Formula; Space group; System; Theory; Result
GaN; -; copper atom occupying a gallium lattice site; r²SCAN, against HSE06's band edges; "donor transition level below the conduction band minimum 2.57 eV; acceptor ionization energy 1.55 eV; deepest defect level measured from the nearest band edge 1.55 eV"
InSiSe3 (0001) surface; P-31m; -; r²SCAN+rVV10; "electron affinity at the semilocal level 4.92 eV; VBM depth below vacuum (semi-local functional) 6.05 eV"
BeIr2Si (1 1 0) surface; Fm-3m; -; r2SCAN; specific surface energy 1.58 J/m^2
HfTi2As; P42/n; -; PBEsol; cell volume per atom 17.2 Å³/atom
Cu8PdB8C31N32; P1; -; r2SCAN; E_form 0.26 eV per atom
Ge; -; zinc interstitial; the study of a defect (r²SCAN, against HSE06's band edges); "defect formation energy at mid-gap under the most favorable growth conditions 2.69 eV; interstitial formation energy at mid-gap (elemental reference) 2.69 eV"
Ag8Hf4SbO32P7; P1; -; r²SCANh; E_form -2.21 eV per atom
LiNbO3-type ZnSnO3; R3c; -; r²SCANh; magnetic moment per atom 0.00 μB per atom
GdOF; R-3m; -; HSE06; theoretical band gap 6.38 eV
GaInHgSe4; I-4; -; r²SCAN+rVV10; "theoretical density 6.08 g cm⁻³; ΔE vs. competing phases 4 meV per atom; E_coh per atom 3.04 eV per atom"
Co2HfGa; Fm-3m; -; r2SCAN; "elastic shear modulus 96 GPa; Young modulus 241 GPa"
Ge3SeS2; P3m1; -; rev-vdW-DF2; theoretical band gap 0.44 eV